Computed values

We ran r2SCAN on the (10-10) face of Ga$_2$O$_4$Zn (R-3, No. 148) and found that its specific surface energy is 1.0 J m⁻². We ran r2SCAN on the (3 1 2) face of ordered TiGe$_{0.25}$Si$_{1.75}$ (I2$_1$2$_1$2$_1$, No. 24) and found that its specific surface energy is 1.8 J m⁻². When the (2 0 1) face of Al$_2$SeTe$_2$ (Cc, No. 9) is calculated with r2SCAN+rVV10, the specific surface energy is 0.5 J m⁻². We ran r2SCAN on the (21-31) face of InMgSc (P-62m, No. 189) and found that its specific surface energy is 1.1 J m⁻². When the (0 0 1) face of BiNi$_2$Y$_5$ (I4/mcm, No. 140) (spin-paired calculation) is calculated with r2SCAN, the specific surface energy is 0.8 J m⁻². When the (0 0 1) face of Ga$_6$PtRu$_5$ (Immm, No. 71) is calculated with RPBE, the specific surface energy is 1.4 J m⁻². We ran r2SCAN+rVV10 on the (1 0 3) face of Ag$_2$HgSiTe$_4$ (I-42m, No. 121) and found that its specific surface energy is 0.4 J m⁻². When the (111) surface of TbSnGe (Cmcm) is calculated with r2SCAN+rVV10, the specific surface energy is 1.1 J m⁻². We ran r2SCAN+rVV10 on the (1 1 2) face of COs$_2$SiTh (Cmcm, No. 63) and found that its specific surface energy is 2.1 J m⁻². When the (1 3 0) face of CaFe$_3$O$_5$ (Cmcm, No. 63) is calculated with r2SCAN, the specific surface energy is 0.8 J m⁻². We ran PBEsol on the (01-15) face of As$_2$C$_3$Zr$_5$ (R-3m, No. 166) and found that its specific surface energy is 1.9 J m⁻². When the (10-10) face of CGa$_2$NV$_4$ (P-3m1, No. 164) is calculated with r2SCAN, the specific surface energy is 1.8 J m⁻². When the (221) surface of Mg6Pt (Cmcm) is calculated with r2SCAN, the specific surface energy is 0.9 J m⁻². We ran r2SCAN on the (0 1 1) face of C$_2$GaNb$_5$ (Immm, No. 71) and found that its specific surface energy is 2.3 J m⁻². When the (01-11) face of Ga$_2$GeNi$_2$ (P-3m1, No. 164) (spin-paired calculation) is calculated with PBEsol, the specific surface energy is 1.1 J m⁻². When the (1 0 0) face of Al$_2$CaO$_4$ (Pna2$_1$, No. 33) is calculated with r2SCAN (remark: perhaps lowered by a distortion), the specific surface energy is 1.4 J m⁻². We ran r2SCAN on the (1 1 2) face of Pt$_5$SiZn (P4/mmm, No. 123) and found that its specific surface energy is 1.6 J m⁻². When the (0 0 1) face of Ag$_3$BiTe$_4$ (P2/m, No. 10) is calculated with r2SCAN+rVV10 (remark: perhaps lowered by a distortion), the specific surface energy is 0.3 J m⁻². We ran r2SCAN on the (1 0 1) face of BeNPr (Cmcm, No. 63) and found that its specific surface energy is 1.0 J m⁻². When the (1 2 0) face of AgCu$_7$Ga$_8$O$_{16}$ (C2/m, No. 12) is calculated with r2SCAN, the specific surface energy is 0.8 J m⁻². When the (213) surface of K2C2 (I41/acd) is calculated with r2SCAN+rVV10 (remark: perhaps lowered by a distortion), the specific surface energy is 0.4 J m⁻². We ran r2SCAN on the (1 1 6) face of chalcopyrite-type P$_2$SnZn and found that its specific surface energy is 0.9 J m⁻². We ran r2SCAN on the (010) surface of Ag8Cd16Ga7AsS32 (Cm) and found that its specific surface energy is 0.4 J m⁻². We ran r2SCAN on the (1 1 2) face of CuAu-type CuInTe$_2$ and found that its specific surface energy is 0.3 J m⁻².